First-principles data

When SrEuCo4As4 (Cmmm) is calculated with r2SCAN meta-GGA, the bulk elastic modulus is 74 GPa.
When PdK2C2 (P-3m1) is calculated with r2SCAN meta-GGA, the bulk elastic modulus is 38 GPa.
When Ni2VSi (I4/mmm) is calculated with r2SCAN meta-GGA, the bulk elastic modulus is 214 GPa.
We ran r2SCAN meta-GGA on Ga3RhEu (Cmcm) and found that its bulk elastic modulus is 88 GPa.